Compound, Space group, System, Method, Result, experiment
monoclinic Ge₇Sn, Cm, -, PBEsol, lattice constant a 15.17 Å; unit cell dimension b 4.083 Å; lattice parameter c 7.068 Å; ρ 5.371 g/cm3; mean NN distance 2.480 Å; lattice angle β of the conventional cell 117.7 deg, -
orthorhombic Fe₂Cr₂TiZr, Amm2, -, PBE, lattice constant a 8.143 Å; unit cell dimension b 4.898 Å; lattice parameter c 8.292 Å; ρ 7.125 g/cm3; mean NN distance 2.525 Å; minimum distance from Cr to its nearest neighbors 2.353 Å, -
cubic ZnCuH₃, Pm3̄m, -, PBE, lattice constant a 3.518 Å; ρ 5.034 g/cm3; mean NN distance 1.905 Å, -
tetragonal Co₂Fe₂N, P4/mmm, P = 2.5 GPa, PBE, lattice constant a 3.762 Å; lattice parameter c 3.681 Å; ρ 7.763 g/cm3; mean NN distance 2.015 Å; minimum distance from N to its nearest neighbors 1.840 Å; maximum first-shell bond length around nitrogen 1.881 Å, -
orthorhombic NiCoGe₂, Pmn2₁, -1% isotropic strain within the (001) plane, PBE, lattice constant a 3.372 Å; unit cell dimension b 5.265 Å; lattice parameter c 6.020 Å; ρ 8.170 g/cm3; mean NN distance 2.338 Å; minimum distance from Ni to its nearest neighbors 2.325 Å, -
BaSrTi2O6, Amm2, +1.5% biaxial strain in the (001) plane, PBE, lattice constant a 4.015 Å; unit cell dimension b 8.034 Å; lattice parameter c 8.063 Å; ρ 5.321 g/cm3; mean NN distance 2.097 Å; minimum distance from Ba to its nearest neighbors 2.802 Å, -
orthorhombic Co₃Ir, Cmmm, -3% isotropic strain within the (001) plane, PBEsol, lattice constant a 4.912 Å; unit cell dimension b 6.864 Å; lattice parameter c 2.612 Å; ρ 13.91 g/cm3; mean NN distance 2.456 Å; minimum distance from Ir to its nearest neighbors 2.456 Å, -
rhombohedral SnSi₄C₃Ge₂, R3m, P = 8 GPa, LDA, lattice constant a 3.374 Å; lattice parameter c 43.09 Å; ρ 4.835 g/cm3; mean NN distance 1.988 Å; minimum distance from Si to its nearest neighbors 1.836 Å; maximum first-shell bond length around silicon 2.273 Å, -
orthorhombic BiCuSeCl₂, Cmcm, +2.4% isotropic strain within the (001) plane, r²SCAN+D3(BJ), lattice constant a 4.199 Å; unit cell dimension b 13.01 Å; lattice parameter c 8.558 Å; ρ 6.000 g/cm3; mean NN distance 2.591 Å; minimum distance from Cl to its nearest neighbors 2.775 Å, -
Al6As5Sb, P3m1, -, PBE, lattice constant a 4.111 Å; lattice parameter c 20.17 Å; ρ 3.703 g/cm3; mean NN distance 2.496 Å; minimum distance from As to its nearest neighbors 2.480 Å; maximum first-shell bond length around arsenic 2.506 Å, -
hexagonal CuTi, P6̄m2, -1.6% isotropic strain within the (0001) plane, PBEsol, lattice constant a 2.613 Å; lattice parameter c 4.571 Å; ρ 6.847 g/cm3; mean NN distance 2.613 Å; minimum distance from Cu to its nearest neighbors 2.613 Å; maximum first-shell bond length around copper 2.738 Å, unstrained CuTi (amorphous): density = 6.25 g/cm³
BAl3N4, P-43m, at 4 GPa, PBEsol, lattice constant a 4.172 Å; ρ 3.378 g/cm3; mean NN distance 1.725 Å; mean bond length between the B site and its 4 nearest neighbours 1.639 Å, -